compound, symmetry, system, method, calculated smallest direct gap [eV]
orthorhombic O9 Pb3 Ti2 Zr1, Cmm2, [010]–[100] shear strain: +4.5%, GGA-PBE, 2.823
monoclinic Ge2 Hf1 O8 Si1, C2, -, HSE06@PBE, 6.067